DFT results

Compound & Space group & Method & Calculated band-gap energy [eV] \\
\hline
Th$_3$ScP$_2$O$_3$N & P3m1 & HSE06 & 1.30 \\
InCo$_6$N$_3$ & Pmmm & r2SCAN & 0.00 \\